Crystal; Space group; System; Method; Remark; Result
VGaO2; R-3m, #166; -; DFT (PBEsol); -; "density of electronic states g(E) within roughly 0.2 eV on either side of the Fermi level 0.639 states/eV per atom; mean Fermi velocity ⟨v_F⟩ 3.012 10⁵ m/s; modulus of rigidity (Hill average) 54.29 GPa; Young's modulus (Voigt–Reuss–Hill average) 138.0 GPa; elastic stiffness coefficient c11 175.7 GPa; elastic stiffness coefficient c12 100.9 GPa"
CrTiHfN3; Imm2; -; PBEsol+DMFT; -; "largest long-lived d-shell local moment in the paramagnetic state 2.197 Bohr magnetons; largest instantaneous d-electron local moment 2.666 Bohr magnetons"
Zr6Ga2Al; P-62m, #189; -; PET-OMAD-S (machine-learned potential); -; "modulus of rigidity (Hill average) 32.84 GPa; Young's modulus (Voigt–Reuss–Hill average) 88.60 GPa; elastic stiffness coefficient c11 143.6 GPa; elastic stiffness coefficient c12 75.76 GPa; elastic stiffness coefficient c13 85.31 GPa; elastic stiffness coefficient c33 107.7 GPa"
La2AgMg; Amm2, #38; -; vdW-DF; doubtful: it relaxed to a cell whose proportions differ from the given one's by over 8%; "speed of sound (shear waves, polycrystal) 1.475 km/s; Debye temperature derived from elastic moduli 156.8 K"
MgCu2S2; P-3m1, #164; -; rSCAN; -; calculated band gap E_g 1.3 eV
RbNa4CuO2Se; P4/mmm, #123; -; HSE12; -; calculated band gap E_g 2.9 eV
Mg3ZnS4; Cmmm, #65; -; PET-OMat-S (machine-learned potential); -; atomic volume 18 A^3/atom
Cd4Hg2S4TeSe; P1; +3% biaxial strain in the (001) plane; DFT (PBEsol); doubtful: the gap is so narrow that the bands may be crossed or inverted; calculated band gap E_g 0.1 eV
Heusler MnIr2Al; Fm-3m; -; HISS; -; "density of electronic states g(E) within roughly 0.2 eV on either side of the Fermi level 0.239 states/eV per atom; spin polarization ratio near the Fermi energy 36.67 %; highest spin moment of any atom 4.205 Bohr magnetons"
Y2Ga2AlN5; R3m; -; revPBE0; -; calculated band gap E_g 3.3 eV
SbSeCl; P63mc; -; DFT-LDA; -; enthalpy of formation -0.6 eV/atom
SnSi3O8; Immm, #71; -; DFT-LDA; -; calculated band gap E_g 3.7 eV
Li2AgAsS4; I-42m, #121; -; r2SCAN meta-GGA; -; "lattice constant a 5.655 Å; lattice parameter c 10.43 Å; volumetric mass density 3.236 g/cc; mean nearest-neighbor separation 2.289 Å"
CdHg3H4Br4; P1, #1; -; WC; -; calculated band gap E_g 1.8 eV
Ca2In3GaTe8; Pm, #6; under biaxial strain of +3.6% in the (010) plane, other dimensions fixed; HSE06 hybrid DFT; -; lowest optical phonon frequency at Γ (imaginary shown as negative) 22.44 cm⁻¹
δ-Pd2Al3; P-3m1, #164; under biaxial strain of +2% in the (11-20) plane, other dimensions fixed; PET-OMat-S (machine-learned potential); -; lowest optical phonon frequency at Γ (imaginary shown as negative) 123.0 cm⁻¹
TiNb2Mo3; Amm2, #38; -; PET-MAD-S 1.6 (machine-learned potential); -; atomic volume 17 A^3/atom
cesium lead bromide; I4/mcm, #140; (110) plane strained biaxially by +1.6%; r2SCAN meta-GGA; without LO-TO splitting; highest phonon wavenumber at q = 0 (without LO–TO splitting) 152 cm⁻¹
Hf2VCN2; Imm2, #44; -; r2SCAN meta-GGA; "not the ground state; doubtful"; atomic volume 11 A^3/atom
AuIn3Sb2Te2; P-4m2, #115; same cell size and shape as AgIn3Sb2Te2; r2SCAN meta-GGA; -; "mean nearest-neighbor separation 2.806 Å; ⟨d⟩ from the Au site to its 4 NNs 2.754 Å"
V4Rh; I4/m; -; r2SCAN meta-GGA; -; density of electronic states g(E) within roughly 0.2 eV on either side of the Fermi level 0.696 states/eV per atom
LiRh2Si; Fm-3m, #225; -; HSE06 hybrid DFT; -; "density of electronic states g(E) within roughly 0.2 eV on either side of the Fermi level 0.184 states/eV per atom; mean Fermi velocity ⟨v_F⟩ 11.58 10⁵ m/s"
Mg3GeO; Pm-3m, #221; -; rev-vdW-DF2; -; K_0 80 GPa
Sr3NF3; Pm-3m, #221; -; DFT-LDA; -; calculated direct gap E_g,dir 0.930 eV